MgSnO3 (No. 99) | PBE+D3(BJ) (remark: doubtful) | hole effective mass (harmonic mean over directions): 2.442 mₑ